DFT results

CoPt3Al6 (P3m1), neutral aluminum vacancy (site 1 of 6), 30-site supercell / DFT (PBEsol) / mean radial displacement of the defect's first coordination shell (positive outward): -0.030 Å / maximum host-atom displacement Δr_max: 0.118 Å
high-temperature BaGeO3 / vdW-DF-cx / theoretical electronic band gap: 3.77 eV